Task: estimate the r²SCAN result for monoclinic FeMn₂Ni₈Pt [Cm, monoclinic] (+1.6% (100) biaxial strain).
Answer: average DOS within approximately ±0.4 eV of the Fermi level 0.527 states/eV per atom, spin polarisation in the vicinity of the Fermi level -37.62 %, maximum spin magnetic moment on a single atom 3.732 μ_B, E_strain 6.564 meV atom⁻¹ and average in-plane stress (tensile positive) 5.604 GPa

Q: What does SCAN+rVV10 give for tetragonal Cl₅CsFTcTl [P4mm, tetragonal]?
A: The average DOS within approximately ±0.4 eV of the Fermi level is 0.856 states/eV per atom.

Q: What does GGA-PBEsol give for orthorhombic IrSiTa [Pnma, orthorhombic]?
A: The average DOS within approximately ±0.4 eV of the Fermi level is 0.314 states/eV per atom, the Voigt–Reuss–Hill shear modulus is 135.9 GPa, the modulus of elasticity (Hill average) is 350.5 GPa, the ν_H is 0.289, the polycrystalline longitudinal sound velocity is 5.481 km/s and the polycrystalline transverse sound velocity is 2.983 km/s.

Q: What does GGA-PBEsol give for tetragonal Ag₃Mn [P4/mmm, tetragonal] (shear strain of +1.2% between the [110] and [001] directions)?
A: The average DOS within approximately ±0.4 eV of the Fermi level is 0.585 states/eV per atom, the maximum spin magnetic moment on a single atom is 4.020 μ_B, the E_strain is 0.442 meV atom⁻¹ and the σ_shear is 0.720 GPa.

Q: What does DFT-LDA give for orthorhombic Co₂Fe₃Ni₆Pd [Pmm2, orthorhombic]?
A: The average DOS within approximately ±0.4 eV of the Fermi level is 0.958 states/eV per atom, the spin polarisation in the vicinity of the Fermi level is -46.65 % and the maximum spin magnetic moment on a single atom is 2.789 μ_B.

Task: estimate the vdW-DF3-opt1 result for orthorhombic Sc₃Si₄Zn₄ [Immm, orthorhombic].
Answer: average DOS within approximately ±0.4 eV of the Fermi level 0.469 states/eV per atom

Q: What does r2SCAN+rVV10 give for 4Hb-TaS2 [P63/mmc] (+1.5% biaxial strain in the (0001) plane, other dimensions held)?
A: The average DOS within approximately ±0.4 eV of the Fermi level is 0.530 states/eV per atom.

Q: What does MS-B86bl give for hexagonal Nb₃O₆Pb [P6₃22, hexagonal]?
A: The average DOS within approximately ±0.4 eV of the Fermi level is 0.415 states/eV per atom.

Q: What does N12 give for monoclinic Ag₂Al₉Cu₄ [C2/m, monoclinic] (-0.75% strain applied along the [010] axis)?
A: The average DOS within approximately ±0.4 eV of the Fermi level is 0.332 states/eV per atom, the E_strain is 0.467 meV atom⁻¹ and the σ_uniaxial (tensile > 0) is -1.126 GPa.

Q: What does vdW-DF-C09 give for α-CV₂ (at 5 gigapascals)?
A: The average DOS within approximately ±0.4 eV of the Fermi level is 0.640 states/eV per atom.

Task: estimate the HSE result for monoclinic Co₆FeGa₃ [P2₁/m, monoclinic] (+1.5% strain applied along the [100] axis).
Answer: average DOS within approximately ±0.4 eV of the Fermi level 0.282 states/eV per atom, spin polarisation in the vicinity of the Fermi level -15.38 % and maximum spin magnetic moment on a single atom 3.265 μ_B

Task: estimate the DFT-LDA result for MgTi2O4 [Fd-3m].
Answer: average DOS within approximately ±0.4 eV of the Fermi level 0.593 states/eV per atom and maximum spin magnetic moment on a single atom 0.000 μ_B

Q: What does rev-vdW-DF2 give for MoPt3S8 [C2/m] (on the lattice of MoPt3Se8) (remark: doubtful: the average over energy may be far from the value at the Fermi level itself, and can even change the other way)?
A: The average DOS within approximately ±0.4 eV of the Fermi level is 0.380 states/eV per atom.

Q: What does TPSS give for Pb7SiC4 [P3m1]?
A: The average DOS within approximately ±0.4 eV of the Fermi level is 0.317 states/eV per atom.

Q: What does GGA-PBEsol give for monoclinic Fe₂PdPtTe₈ [C2/m, monoclinic] (+1% (001) biaxial strain)?
A: The average DOS within approximately ±0.4 eV of the Fermi level is 0.731 states/eV per atom, the spin polarisation in the vicinity of the Fermi level is -39.35 %, the maximum spin magnetic moment on a single atom is 1.014 μ_B, the E_strain is 1.115 meV atom⁻¹ and the average in-plane stress (tensile positive) is 0.867 GPa.

Task: estimate the GGA-PBEsol result for CdHgSe2 [P4/mmm] (at 1.5 GPa).
Answer: average DOS within approximately ±0.4 eV of the Fermi level 0.384 states/eV per atom

Q: What does GGA-PBEsol give for tetragonal Ag₂O₄Sc [I4₁/a, tetragonal] (+2% (001) biaxial strain) (remark: doubtful: the average over energy may be far from the value at the Fermi level itself, and can even change the other way)?
A: The average DOS within approximately ±0.4 eV of the Fermi level is 0.507 states/eV per atom.

Task: estimate the HSE result for cubic Cu₃O₁₂W₄Y [Im3̄, cubic] (with the lattice vectors of YCr₄Cu₃O₁₂).
Answer: average DOS within approximately ±0.4 eV of the Fermi level 0.269 states/eV per atom

Task: estimate the GGA-PBEsol result for Sc4GeSe3 [Cmmm].
Answer: average DOS within approximately ±0.4 eV of the Fermi level 0.413 states/eV per atom and energy per atom referenced to the I4/mmm atomic arrangement 6.455 meV atom⁻¹

Task: estimate the optB88-vdW result for cubic Fe₁₁Si₅ [Pm3̄m, cubic].
Answer: average DOS within approximately ±0.4 eV of the Fermi level 0.788 states/eV per atom, spin polarisation in the vicinity of the Fermi level 36.89 % and maximum spin magnetic moment on a single atom 2.589 μ_B

Task: estimate the BEEF-vdW result for orthorhombic CoGeZr [Pnma, orthorhombic].
Answer: average DOS within approximately ±0.4 eV of the Fermi level 0.730 states/eV per atom

Task: estimate the DFT-LDA result for tetragonal FeO₄Sb [I4₁md, tetragonal] (without spin polarization).
Answer: average DOS within approximately ±0.4 eV of the Fermi level 0.605 states/eV per atom

Task: estimate the DFT-LDA result for monoclinic BiCuTe [C2/c, monoclinic].
Answer: average DOS within approximately ±0.4 eV of the Fermi level 0.410 states/eV per atom

Task: estimate the GGA-PBEsol result for orthorhombic Ag₂S₂SnTe₂Zn [Aem2, orthorhombic].
Answer: average DOS within approximately ±0.4 eV of the Fermi level 0.323 states/eV per atom and energy per atom referenced to the Fmm2 atomic arrangement 39.79 meV atom⁻¹

Q: What does HISS give for orthorhombic GaPd₆Zr [Cmmm, orthorhombic] (P4/mmm-type ordering)?
A: The average DOS within approximately ±0.4 eV of the Fermi level is 0.167 states/eV per atom.

Q: What does GGA-PBEsol give for monoclinic ordered NaSn₁.₅Ge₀.₅Te₃ [C2/m, monoclinic] (with the lattice vectors of Ag₂Sn₃GeTe₆)?
A: The average DOS within approximately ±0.4 eV of the Fermi level is 0.356 states/eV per atom.

Task: estimate the optB88-vdW result for cubic CaFeRaS₆Sr [F4̄3m, cubic] (without spin polarization).
Answer: average DOS within approximately ±0.4 eV of the Fermi level 1.192 states/eV per atom

Q: What does HSE give for tetragonal BFe₃ [I4̄2m, tetragonal] (-3% (001) biaxial strain)?
A: The average DOS within approximately ±0.4 eV of the Fermi level is 0.289 states/eV per atom, the spin polarisation in the vicinity of the Fermi level is -22.26 % and the maximum spin magnetic moment on a single atom is 2.780 μ_B.

Task: estimate the v2-sregTM result for trigonal ordered HfS₀.₄Se₁.₂Te₀.₄ [P3m1, trigonal] (-1.2% (0001) biaxial strain).
Answer: average DOS within approximately ±0.4 eV of the Fermi level 0.200 states/eV per atom

Task: estimate the HSE result for rhombohedral Gd₃OZn [R3̄m, rhombohedral].
Answer: average DOS within approximately ±0.4 eV of the Fermi level 0.523 states/eV per atom and maximum spin magnetic moment on a single atom 7.099 μ_B

Q: What does r²SCAN give for triclinic B₂NbW [P1, triclinic] (P1 ordered phase, 55% dissimilar pairs)?
A: The average DOS within approximately ±0.4 eV of the Fermi level is 0.335 states/eV per atom and the energy per atom referenced to the Amm2 atomic arrangement is 1.701 meV atom⁻¹.

Q: What does HSE give for trigonal C₃GeSi₈ [P3m1, trigonal]?
A: The average DOS within approximately ±0.4 eV of the Fermi level is 0.106 states/eV per atom.